Task: estimate the DFT-r2SCAN result for Al migration by the vacancy mechanism in Rh in Fm-3m (on Rh's site, paired with a vacancy of Rh).
Answer: Q_B(Al, TS) from Bader charge analysis 2.11 e, magnetic moment of Al at the transition state 0.0 Bohr magnetons, defect relaxation volume in the saddle-point configuration -2.7 Å^3 and d_min(Al-Rh) at the TS 2.40 Å

Task: estimate the PBE0-D3(BJ)//ωB97X-D3(BJ) result for the gas-phase dissociation HfCl3(NMe2) → HfCl3 + NMe2 (remark: not checked against measurements).
Answer: bond dissociation energy at 0 K 4.10 eV

Task: estimate the rev-vdW-DF2 result for the band of the antisymmetric Mo-F stretch of F bonded to Mo (mixed with the bend of OH bonded to two Al; 2 modes per cell) at the reacting site before the step O-H* + O-MoF5* → (O)2MoF4* + HF (earlier: MoF6 binds at O-H and loses F as HF) on hydroxylated α-Al2O3(0001), with 15.3 bridging OH per nm² (1.4 nm² cell) (remark: such values missed their lab check in r2SCAN+rVV10; less sure, as it couples to atoms that were held).
Answer: harmonic freq. (intensity-weighted avg.) 598 cm⁻¹

Q: What does PBE0-D3(BJ) give for gaseous Cu(hfac)2(NH2Me) (hfac: hexafluoroacetylacetonato)?
A: The magnitude of the dipole moment is 5.35 D, the highest occupied molecular orbital (HOMO) energy is -7.50 eV, the calculated frontier orbital energy gap is 4.55 eV, the zero-point vibrational energy (ZPVE) is 533.1 kJ mol⁻¹, the standard absolute molar entropy, 298 K is 808 J/(mol K) and the harmonic frequency of the mode with the highest IR intensity is 1281 cm⁻¹.

Q: What does transition-state theory on optB88-vdW//r2SCAN+rVV10 give for the reaction O-H* + Ru(tmm)(CO)3 → O-Ru(CO)3(tmm·H)* (Ru(tmm)(CO)3 = tricarbonyl(trimethylenemethane)ruthenium) at a full inhibitor layer of acetylacetone (enol) (bound by Hacac + OH* → C5H7O2* + H2O; 2.8 per nm²) on Cu2O(100) with bridging OH at an areal density of 5.6/nm², standing in for copper's native oxide (A = 1.43 nm², P = 10 Pa) (remark: not checked against measurements; a higher saddle may lie on the way; from a constrained structure, not a true saddle; the true top may be higher; with estimated vibrations)?
A: The log10 of the forward rate constant from the adsorbed state (s⁻¹) at 250 °C is -14.9.

Task: estimate the RPBE//r2SCAN+rVV10 result for the etch step *Mo + *Cl → MoCl(g) (the Mo is an adatom, and takes Cl from the terrace) on Mo(110) with its terrace covered by 0.9 Cl per nm² (1.12 nm² surface cell) (remark: not checked against measurements; the open-shell product is less sure).
Answer: ΔE_rxn including desorption of the products 4.73 eV and desorption energy of the product molecule 4.20 eV

Q: What does transition-state theory on HSE06-D3(BJ)//r2SCAN+rVV10 give for the reaction [C5H7O2]* + HfCp(NMe2)3 → NMe2* + [C5H7O2]Hf(C5H5)(NMe2)2* (HfCp(NMe2)3 = (cyclopentadienyl)tris(dimethylamido)hafnium) at a full inhibitor layer of acetylacetone (enol) (bound by Hacac + OH* → C5H7O2* + H2O; 3.3 per nm²), less one molecule per cell, on amorphous HfO2 with 6.7 OH/nm² (A = 1.19 nm², P = 10 Pa) (remark: not checked against measurements; a higher saddle may lie on the way; from a constrained structure, not a true saddle; one patch of a glass that a learned potential made; other bonds change too; with estimated vibrations)?
A: The log10 of the net rate per site in s⁻¹ at 150 °C, ignoring competing reactions is -27.8, the log10 of the net rate per site in s⁻¹ at 250 °C, ignoring competing reactions is -23.4 and the log10 of the net rate per site in s⁻¹ at 350 °C, ignoring competing reactions is -20.4.

Task: estimate the RPBE ΔSCF on r2SCAN+rVV10 geometries result for a surface Ru atom (bonded to 9 Ru, and to F of the adsorbate; 1.2 Å below the adsorbate-free surface's top heavy atom) beside adsorbed atomic F on Ru(0001)-p(2×2)-O (θ = 1/4, hcp sites) (surface coverage 0.99 nm⁻²) (remark: its lab check passed, but had no case like this).
Answer: Ru 3d5/2 core-level binding energy (CLBE, Fermi-level reference, aligned to one measured peak) 280.04 eV and ΔBE(Ru 3d5/2) vs. the substrate peak 0.04 eV